Calculated properties

Calculations on rhombohedral GeV(BO3)2 (R-3, #148) with r2SCAN+U yield a ΔEf of -2.37 eV/atom.
With DFT-HSE06, we obtain for tetragonal SrMnBiH (P4/nmm, #129) a ΔEf of -0.62 eV/atom.
With DFT-PBEsol, we obtain for orthorhombic BaBi2 (Cmcm, #63) a ΔEf of -0.68 eV/atom.
Calculations on Al3Si9O3N13 (Pm) with DFT-r2SCAN yield a ΔEf of -1.63 eV/atom.